Computed values

Crystal	Symmetry	Theory	Lowest optical phonon at the zone centre (negative if imaginary) [cm⁻¹]
KAg2PCl6	R3	PET-MAD-S 1.6 (machine-learned potential)	33.54
Nb8Mn	I4/mmm	PBEsol	100.4